DFT results

| crystal | system | functional | remark | reverse activation energy relative to the separately adsorbed products [eV] |
|---|---|---|---|---|
| loss of one H atom from adsorbed Si$_{2}$H$_{6}$ to the Mo(321) surface, leaving SiH$_{3}$SiH$_{2}$* and H*, at an iodine precoverage of 6.3 atoms per nm² | surface cell area 1.11 nm² | r2SCAN+rVV10//rev-vdW-DF2 | the same calculation in rev-vdW-DF2 missed its lab check on clean surfaces' barriers; the layer rearranges into a higher form than its reference, and a lower one may exist; an adsorbate has partly split; the saddle is mainly another motion than the bond's breaking | 1.12 |
| elementary step SiH$_{3}$Cl* → SiH$_{3}$* + Cl* on NiSi(111) (Ni/Si termination, CO precoverage 8.6 nm⁻²) | surface cell area 1.16 nm² | rev-vdW-DF2 | this method missed its lab check on clean surfaces' barriers; the surface itself rearranges; the layer rearranges into a higher form than its reference, and a lower one may exist; the barrier may be too high, as the path starts above the reactants' lowest state | 2.46 |